Formula; Space group; System; Functional; Remark; Result; experiment
BiNbS₂Se₂; Pm; two-dimensional (2D) nanosheet, 1 layer; LDA; doubtful: it includes the strain energy of another functional's geometry; formation energy -0.55 eV atom⁻¹; -
In₂Ga₃BAl₂P₈; Pm; -; SCAN; doubtful: it includes the strain energy of another functional's geometry; InGa₂AlP₄–InB₂AlP₄ mixing energy (Amm2 endmembers as reference) 21.93 meV per atom; -
In3As2Sb; I-4m2; (100) surface, 8.9 Å film; PBEsol; -; computed E_g^dir 0.667 eV; -
rutile SnO₂; -; (001) slab, 6.4 Å film; PBE+D3; -; surface energy per unit area 1.82 J m-2; -
4H-SnS₂; P6₃mc; two-dimensional (2D) nanosheet, 3 layers; PBE+D3(BJ); -; ionisation energy 6.65 eV; SnS2 (P-3m1): ionisation energy = 6.44 eV (single crystal, 300 K, slight surface contamination, possible band bending, XPS)
WSeTe; -; Sb_W center in a sheet, 1 in 12; vdW-DF-cx; doubtful; total spin moment per cell 0.999 μ_B; -
Y2C electride; R-3m; (11-20) surface, 7.1 Å film; LDA; doubtful: it includes the strain energy of another functional's geometry; surface energy per unit area 1.38 J m-2; -
MgZnSSe; P3m1; -; SCAN; doubtful: it includes the strain energy of another functional's geometry; formation energy -1.14 eV atom⁻¹; -
InGaO₃; R-3; (0001) slab, 19.1 Å film; PBE0@PBE; -; electron affinity 4.11 eV; -
TaSi₅C₆; P3m1; N_C center (site 3 of 6), 1 in 24; GFN1-xTB (tight binding); -; density of states within about 0.4 eV of the Fermi energy 0.193 states/eV per atom; -
alpha-LiSiNO; -; (100) slab, 13.0 Å film; PET-OMat-S+D3(BJ) (machine-learned potential); -; surface energy per unit area 1.97 J m-2; -
MoGeSi; I4mm; Sn_Si center, 1 in 9; PBEsol; -; "length of lattice vector a 3.270 Å; c 8.082 Å; mean dopant-site bond length (CN = 10) 2.736 Å; per-atom volume change ΔV/V_0 2.390 %"; -
tetragonal MoSi₂; -; (100) slab, 8.0 Å film; PBEsol; -; electron work function 4.86 eV; MoSi2 (I4/mmm): work function = 4.73 eV
K₆ZnS₄; P6₃mc; As_S center (7-fold site), 12.5% As; PBEsol; -; "length of lattice vector a 9.711 Å; c 7.665 Å; average distance from the dopant atom to the nearest neighboring atom 2.470 Å; per-atom volume change ΔV/V_0 2.263 %"; -
AlGa2P3; I-4m2; neutral P vacancy (next to 2 Al and 2 Ga), 30-atom cell; r²SCAN; doubtful; total spin moment per cell 1 μ_B; -
LiBaBi; P-62m; Cd_Li center, 11.1% Cd; LDA; -; computed HOMO-LUMO energy gap ΔE_HL 0.000 eV; -
Co; -; (0001)-oriented slab, about 8 Å thick; PBEsol; -; "density of states within about 0.2 eV of the Fermi energy 0.815 states/eV per atom; near-E_F spin polarization -62.39 %; maximum local spin moment 1.704 μ_B"; -
Ru₃Ga; P6₃/mmc; -; PBE; doubtful: it includes the strain energy of another functional's geometry; formation energy 0.09 eV atom⁻¹; -
beta-NiMn; -; (110) slab, 16.3 Å film; WC; -; "density of states within about 0.2 eV of the Fermi energy 0.645 states/eV per atom; near-E_F spin polarization -41.90 %; maximum local spin moment 3.765 μ_B"; -
WMoS2Se2; P3m1; Cl substituting for S (next to 3 Mo), under -1.5% of biaxial strain in the (0001) plane, 1 in 8; optB88-vdW; doubtful: it includes the strain energy of another functional's geometry; substitution energy 0.98 eV; -
B2 PtAl; Pm-3m; (110) slab, 6.6 Å film; PBE; -; density of states within about 0.2 eV of the Fermi energy 0.383 states/eV per atom; -
KLaRuO₄; I4mm; N_O center (next to 1 Ru), under +3% of biaxial strain in the (001) plane, 5% N; PBE; -; density of states within about 0.4 eV of the Fermi energy 0.663 states/eV per atom; -
LaCu2; P6/mmm; -; PBEsol; -; "length of lattice vector a 4.270 Å; c 3.772 Å"; a = 4.346, c = 3.807 Å (AlB2 type, X-ray powder diffraction)
SrNbO₃; P4/mbm; -; LDA; -; formation energy -3.29 eV atom⁻¹; -